Calculated properties

At the r2SCAN+rVV10 level, tantalum triselenide (10-1) [P2_1/m] on top of lutetium phosphate (100) [I4_1/amd] (remark: this method failed a lab check: work of separation) shows a work of separation of 0.323 J/m².

At the r2SCAN+rVV10 level, strontium titanate (100) [Pm-3m] on top of titanium dioxide (112) [I4_1/amd] shows a work of separation of 0.934 J/m², a shortest distance across of 2.12 Å and an interface dipole of 0.446 eV.

According to r2SCAN+rVV10, NdGa2 (10-11) [P6/mmm] on top of LaGa2 (10-11) [P6/mmm] has a work of separation of 2.41 J/m², a shortest distance across of 2.46 Å and a contact potential of 0.249 eV.

At the r2SCAN+rVV10 level, SrMg2Sb2 (0001) [P-3m1] on top of barium stannate (100) [Pm-3m], fit 2 shows a work of separation of 1.99 J/m², a shortest distance across of 2.02 Å and an interface dipole of 0.304 eV.

At the r2SCAN+rVV10 level, FeNi3 (100) [Pm-3m] on top of magnesium scandium sulfide (100) [Fd-3m] (remark: this method failed a lab check: work of separation) shows a work of separation of 1.90 J/m².

At the r2SCAN+rVV10 level, tantalum (110) [Im-3m] on top of selenium (10-10) [P3_121] (remark: this method failed a lab check: work of separation) shows a work of separation of 4.50 J/m².

According to r2SCAN+rVV10, beryllium sulfide (110) [F-43m] on top of cuprous oxide (110) [Pn-3m] has a work of separation of 0.897 J/m², a shortest distance across of 1.58 Å and an interface dipole of 0.128 eV.

At the r2SCAN+rVV10 level, P63/mmc Zr(10-11) on R-3c Zr3O(11-23), fit 2 shows a work of separation of 3.97 J/m², a shortest distance across of 2.26 Å and a contact potential of 0.113 eV.